1. HfZrS4, Ta_Hf in a sheet, x_Ta = 25%: DFT (PBEsol) work function φ 5.36 eV
2. C54 titanium disilicide, (010) facet, 4.1 Å slab: DFT (PBE) (remark: doubtful: it includes the strain energy of another functional's geometry) surface energy γ 1.95 J/m^2
3. TaNbCo4 (#216), neutral V_Ta, 24-atom supercell: DFT (PBE) near-Fermi-level density of states (DOS, window half-width ≈ 0.4 eV) 1.392 states/eV per atom, spin polarisation near the Fermi level -0.34 %, total spin moment per cell 0.104 μB, maximum local spin moment 0.017 μB
4. TaSiC2 (#160), (11-20) facet, 8.0 Å slab: DFT (PBEsol) mean nearest-neighbour distance 1.901 Å, slab thickness between the outermost nuclei 6.527 Å, smallest interatomic separation 1.807 Å